Computed values

Calculations on a neutral scandium antisite on the aluminum site (site 3 of 4) in ordered Sc$_{0.2}$Al$_{0.8}$N (#8) (pure-element reservoirs, 50-atom supercell) with PET-OMat-S+D3(BJ) (machine-learned potential) yield an E$_{form}$ of -0.03 eV.
Calculations on a neutral Li interstitial in Ge2Si3 (I41) (40-atom cell, Ge-rich) with PET-OMAD-S (machine-learned potential) yield an E$_{form}$ of -0.03 eV.